Formula; Space group; System; Method; Remark; Result; measured
antiperovskite La₃AlC; -; -; DFT-LDA; -; density of states within about 0.2 eV of the Fermi energy 0.810 states/eV per atom; -
cobalt monoselenide (CoSe); P6₃/mmc, hexagonal; -; DFT (r2SCAN); -; lowest q = 0 optical phonon frequency ν_opt (minus sign if imaginary) 104.0 cm-1; -
27R-SiC; R3m; -0.8% biaxial strain in the (0001) plane; DFT (r2SCAN); -; static dielectric constant ε_0 9.9; unstrained SiC (α, P63mc): static permittivity = 9.7 (static (0 Hz))
BeAg₂I₄; I4̄2m, tetragonal; -; DFT (PBEsol); -; K_0 18 GPa; -
elemental sulfur (S); C2/m, monoclinic; -; r²SCAN+D3(BJ); -; lowest q = 0 optical phonon frequency ν_opt (minus sign if imaginary) -58.05 cm-1; -
ScInGaN₃; P3m1, trigonal; -; MACE-MPA-0 (machine-learned potential); -; "isotropic shear modulus μ (Hill approximation) 87.26 GPa; Young's modulus E in the Hill approximation 226.6 GPa; C11 339.7 GPa; C12 135.2 GPa; C13 94.52 GPa; C33 356.8 GPa"; -
La₂Pd₂PBiO₂; P4mm, tetragonal; at 10 GPa; DFT (r2SCAN); -; volume 17.9 A^3/atom; -
In4SiGe3P4; Cm; -; PET-MAD-S 1.6 (machine-learned potential); -; lowest q = 0 optical phonon frequency ν_opt (minus sign if imaginary) 49.98 cm-1; -
chalcopyrite GaAlAs₂; -; -; vdW-DF3-opt1; -; formation energy from the elements -0.40 eV/atom; -
Ga₅AlSb₆; C222, orthorhombic; -; DFT-LDA; doubtful: it includes the strain energy of another functional's geometry; formation energy from the elements -0.13 eV/atom; -
InGaSSe; P3m1, trigonal; -; DFT-LDA; -; calculated band-gap energy 0.29 eV; -
Ba₄SbCl₅; Immm, orthorhombic; -; vdW-DF-C09; -; calculated direct gap E_g,dir 1.409 eV; -
TiNbCoSi₂; I4̄m2, tetragonal; at 2.5 GPa; DFT (r2SCAN); -; "density of states within about 0.2 eV of the Fermi energy 0.645 states/eV per atom; spin polarization near E_F 23.54 %; maximum spin magnetic moment on a single atom 1.527 μ_B"; -
HgZn3S3Te; R3m; -1.6% uniaxial strain along [1-100]; DFT (r2SCAN); doubtful: the cells may differ in a second way, such as a distortion that only some of them made, so their differences needn't come from the stated change; largest Hg–ligand distance in the first coordination shell 2.872 Å; -
Mg₂GeSn; I4/mmm, tetragonal; -; hybrid DFT (HSE06); -; calculated band-gap energy 0.00 eV; -
VFe4AlSi2; R-3m; -1.5% biaxial strain in the (10-10) plane; SevenNet-l3i5 (machine-learned potential); without LO-TO splitting; ω_max(Γ) 373 cm-1; -